Calculations on WHfO₄ (P2₁) with PET-MAD-S 1.6 (machine-learned potential) yield a lowest Γ-point phonon frequency excluding acoustic modes (imaginary reported as negative) of 114.2 cm^-1. Calculations on AgNaClBr (R3m) (+3% isotropic strain within the (0001) plane) with PBE yield a lowest Γ-point phonon frequency excluding acoustic modes (imaginary reported as negative) of 47.42 cm^-1 and a mean high-frequency relative permittivity of 3.623. With PET-OMat-S (machine-learned potential), we obtain for Ni₂PBr (P4̄m2) a lowest Γ-point phonon frequency excluding acoustic modes (imaginary reported as negative) of 106.0 cm^-1. Calculations on a two-dimensional crystal of BiTeI (in-plane strain: +1%, biaxial) with BLYP yield a lowest Γ-point phonon frequency excluding acoustic modes (imaginary reported as negative) of 54.64 cm^-1. With PBE+D3(BJ), we obtain for FeOCl-type ZrNBr (cell parameters taken from ZrNI) a lowest Γ-point phonon frequency excluding acoustic modes (imaginary reported as negative) of 43.97 cm^-1, a mean high-frequency relative permittivity of 5.232 and a zero-frequency electronic refractive index (directional average) of 2.288. Calculations on rutile-type ZrO2 (P42/mnm) with MACE-MPA-0 (machine-learned potential) yield a lowest Γ-point phonon frequency excluding acoustic modes (imaginary reported as negative) of 112.9 cm^-1. Calculations on HgPbSeTe (R3m) with SevenNet-0 (machine-learned potential) yield a lowest Γ-point phonon frequency excluding acoustic modes (imaginary reported as negative) of 18.84 cm^-1. Calculations on GaInMg (I4̄m2) with PET-MAD-S 1.6 (machine-learned potential) yield a lowest Γ-point phonon frequency excluding acoustic modes (imaginary reported as negative) of 69.26 cm^-1.